Task: estimate the DFT (PBEsol) result for Sr$_4$Sb$_2$O (space group I4mm) (uniaxial [001] strain of +2%, laterally clamped) (remark: doubtful).
Answer: ε$_s$ 21.0

Task: estimate the DFT (PBEsol) result for YTlSe$_2$ (space group P6$_3$/mmc) (+2% biaxial strain parallel to (0001)).
Answer: ε$_s$ 22.1

Task: estimate the r2SCAN meta-GGA result for La$_2$Y$_2$O$_4$TeSe (space group Amm2) (-1% biaxial strain parallel to (001)).
Answer: ε$_s$ 24.0

Q: What does r2SCAN meta-GGA give for K$_2$Li$_2$TiTe$_4$ (space group C222)?
A: The ε$_s$ is 11.2.

Q: What does DFT (PBEsol) give for CsLiS (space group P4/nmm)?
A: The ε$_s$ is 9.4.

Q: What does r2SCAN meta-GGA give for CsCaI3 (space group Cmcm)?
A: The ε$_s$ is 6.4.

Task: estimate the r2SCAN meta-GGA result for HfTi$_3$Si$_2$C$_6$ (space group P3m1) (remark: doubtful).
Answer: ε$_s$ 21.3

Q: What does DFT (PBEsol) give for In$_2$AlGaP$_3$As (space group Cm) (remark: doubtful)?
A: The ε$_s$ is 13.5.

Q: What does DFT (PBEsol) give for LiSr$_2$CuO$_4$ (space group P4/mmm) (remark: doubtful)?
A: The ε$_s$ is 14.8.

Q: What does DFT (PBEsol) give for TiAuIn (space group F-43m) (remark: doubtful)?
A: The ε$_s$ is 31.1.

Task: estimate the r2SCAN meta-GGA result for RaCaPd$_2$O$_6$ (space group P3m1).
Answer: ε$_s$ 14.4

Q: What does r2SCAN meta-GGA give for Sr5SSe4 (space group I4/mmm) (at 2 GPa)?
A: The ε$_s$ is 10.0.

Q: What does r2SCAN meta-GGA give for BaCaTe$_2$ (space group R3m)?
A: The ε$_s$ is 11.4.

Q: What does r2SCAN meta-GGA give for SrYCuS$_3$ (space group Cmcm)?
A: The ε$_s$ is 14.3.

Task: estimate the DFT-LDA result for Na$_2$PdH$_6$ (space group Fm-3m).
Answer: ε$_s$ 7.5

Q: What does r2SCAN meta-GGA give for K$_2$NaN$_9$ (space group C2/m)?
A: The ε$_s$ is 4.4.